DFT results

AuCaZn₂ (R3m) was studied in r²SCAN+SOC, where its density of electronic states g(E) within roughly 0.2 eV on either side of the Fermi level equals 0.442 states/eV per atom and its avg. Fermi velocity vF equals 7.172 10⁵ m/s.
Within LDA, Al₄Ni (R3̄m) is found to have a density of electronic states g(E) within roughly 0.2 eV on either side of the Fermi level of 0.370 states/eV per atom.
Within GGA-PBEsol, CsLiTe (Pnma) is found to have a lowest zone-center optical phonon frequency (negative if imaginary) of 27.98 cm⁻¹, an orientationally averaged electronic relative permittivity εr,∞ of 4.223 and a direction-averaged n(0) of 2.055.
I₄MnRb₂ (I4/mmm) was studied in GGA-PBEsol, where its bulk modulus equals 15 GPa.
Within BEEF-vdW, AlIr₂YZr (I4̄m2) is found to have a volume per atom of 20.2 Å³ per atom.
HgIn₂Se₂Te₂ (P2) was studied in HSE, where its highest phonon frequency at q = 0 for the cell used in the calculation equals 203.9 cm⁻¹ and its energy of mixing ΔE_mix (reference states: HgIn₂Se₄ and HgIn₂Te₄, both in space group P4̄2m) equals 6.275 meV atom⁻¹.
Within GGA-PBEsol, ordered GaP₀.₂₅As₀.₂₅Sb₀.₅ (Pmm2) (remark: without LO-TO splitting) is found to have a top zone-centre optical mode of 323 cm⁻¹.
PdPtTi₆ (Pm3̄) (+1.5% biaxial strain in the (110) plane) was studied in PET-OMat-S (machine-learned potential), where its strain energy equals 4.247 meV atom⁻¹ and its average in-plane stress (tensile positive) equals 2.826 GPa.
InTiZr (P6₃/mmc) was studied in HSE (remark: without LO-TO splitting), where its top zone-centre optical mode equals 243 cm⁻¹.
ordered In₀.₁₂₅Al₀.₈₇₅As₀.₆₂₅Sb₀.₃₇₅ (R3m) was studied in PET-OMat-S+D3(BJ) (machine-learned potential), where its E_form equals -0.22 eV per atom.
Within GGA-PBEsol, ZrRuGa (Imma) is found to have a lowest zone-center optical phonon frequency (negative if imaginary) of -69.87 cm⁻¹.
Within AM05, CsF₃In (Fm3̄m) is found to have a theoretical Eg^dir of 3.135 eV.
Within HSE, Ge7S5SeTe (R3m) is found to have an electron effective mass of 0.27 mₑ.
Within r²SCAN, MgTi2Au3 (P4/mmm) is found to have an E_form of -0.49 eV per atom.
CoNiPt₄ (P4/mmm) (+0.75% uniaxial strain along [100]) was studied in MACE-MPA-0 (machine-learned potential), where its strain energy equals 0.631 meV atom⁻¹ and its uniaxial normal stress (compression negative) equals 1.851 GPa.
CuPS₂Tl₂ (I4̄m2) was studied in HSE, where its theoretical band gap equals 0.00 eV.
rhombohedral graphite (C) (R3̄m) (+2.25% shear strain between [1-100] and [11-20]) was studied in r²SCAN+rVV10, where its lowest zone-center optical phonon frequency (negative if imaginary) equals 881.4 cm⁻¹.
ordered Cd₀.₆Hg₀.₄Se (I4̄m2) (-1% uniaxial strain along [100]) was studied in HSE12, where its volume per atom equals 28.9 Å³ per atom.
Pb₃Se₂Sn₂Te₃ (R3m) was studied in MACE-MPA-0 (machine-learned potential) (remark: without LO-TO splitting), where its top zone-centre optical mode equals 152 cm⁻¹.
Ag4SnSb (P4/mmm) (+1% biaxial strain in the (110) plane) was studied in r²SCAN, where its lowest zone-center optical phonon frequency (negative if imaginary) equals 37.03 cm⁻¹.
ORbTl (R3m) was studied in r²SCAN, where its electron effective mass equals 0.29 mₑ.
Within r²SCAN, Al₃Ni₂Ti (P3̄m1) is found to have an E_form of -0.52 eV per atom.
Within CHGNet 0.3.0 (machine-learned potential), rock salt CZr (+2% uniaxial strain along [111]) (remark: without LO-TO splitting) is found to have a top zone-centre optical mode of 251 cm⁻¹. Experiment gives unstrained CZr (Fm-3m) a zone-centre TO phonon of 13 THz, or 434 cm⁻¹ (zone-centre optical mode, TO and LO not distinguished).
ordered W₀.₇₅Mo₀.₂₅S₀.₇₅Se₁.₂₅ (P3m1) was studied in rVV10, where its volume per atom equals 20.3 Å³ per atom.